crystal & space group & functional & G$_{VRH}$ [GPa] & isotropic Young's modulus in the Voigt–Reuss–Hill (VRH) scheme [GPa] & elastic stiffness coefficient c$_{11}$ [GPa] & elastic stiffness coefficient c$_{12}$ [GPa] & elastic stiffness coefficient c$_{13}$ [GPa] & elastic stiffness coefficient c$_{33}$ [GPa] \\
\hline
rhombohedral Li$_2$KAsI$_6$ & R$\bar{3}$ & MACE-MPA-0 (machine-learned potential) & 5.23 & 13.08 & 24.71 & 6.92 & 3.65 & 9.70 \\
rhombohedral V$_2$WNb$_2$ & R$\bar{3}$m & MACE-MPA-0 (machine-learned potential) & 28.75 & 82.25 & 242.5 & 175.7 & 176.8 & 228.1 \\